| Crystal | Symmetry | System | Theory | Remark | Result |
|---|---|---|---|---|---|
| La₂YCu₃O₆ | C2/m | (001)-plane biaxial strain: -1.5% | PBEsol | - | strain energy Es 2.541 meV/atom; average in-plane stress (σxx + σyy)/2 (tensile > 0) -1.538 GPa |
| Sr₂HfPbO₆ | R3 | - | SevenNet-0 (machine-learned potential) | without LO-TO splitting | ω_max(Γ) 688 1/cm |
| TiZrTaSe₆ | P3m1 | - | LDA | - | near-Fermi-level density of states (DOS, window half-width ≈ 0.2 eV) 0.422 states/eV per atom |
| Ba₉Ge₄O | I4/m | +1% axial strain in the [001] direction | HSE06 | - | theoretical lowest direct bandgap 0.514 eV; strain energy Es 0.448 meV/atom; longitudinal stress in uniaxial tension (+) or compression (−) 0.420 GPa |
| PbZn5S6 | P3m1 | - | r²SCAN | - | theoretical lowest direct bandgap 1.322 eV |
| YZnAl | P6₃/mmc | (0001)-plane biaxial strain: -1.2% | LDA | doubtful: the average over energy may be far from the value at the Fermi level itself, and can even change the other way | near-Fermi-level density of states (DOS, window half-width ≈ 0.2 eV) 0.589 states/eV per atom |
| Ni3AgCu2Al2 | R3m | - | HSE06 | - | near-Fermi-level density of states (DOS, window half-width ≈ 0.2 eV) 0.372 states/eV per atom |
| InB₅P₃Sb₃ | P3m1 | - | PET-OMat-S (machine-learned potential) | - | elastic tensor component C11 180.0 GPa; elastic tensor component C12 45.68 GPa; elastic tensor component C13 -0.66 GPa; elastic tensor component C33 -3.06 GPa; elastic tensor component C44 0.25 GPa |
| Ca3Ga3Si2SbO14 | P321 | - | HSE06 | - | cell volume per atom 12.4 Å³/atom |
| Mn₄Fe | I4/m | - | MACE-MPA-0 (machine-learned potential) | doubtful: it relaxed to a cell whose proportions differ from the given one's by over 8% | heat of formation 0.02 eV/atom |
| SrCuCrS₃ | P2₁/m | parallel spins | HSE06 | doubtful | theoretical energy band gap 1.43 eV |
| Ag₂InSbSe₄ | Fmmm | - | r²SCAN | - | cell volume per atom 23.1 Å³/atom |